Calculated properties

optB86b-vdW predicts that the Co2ZnGe(1 1 0) surface (P4/mmm) (slab thickness = 8.0 Å) (remark: doubtful: it includes the strain energy of another functional's geometry) has an E_surf of 1.53 J/m^2.
DFT (PBEsol) gives HfAu4Ga (Cmmm) a volume per atom of 17.3 A^3/atom.
DFT (PBEsol) gives Sc6SiSe5 (C2/m) a bulk modulus B0 of 86 GPa.
DFT-LDA predicts that NiAl (P3m1) has an average DOS within approximately ±0.4 eV of the Fermi level of 0.657 states/eV per atom.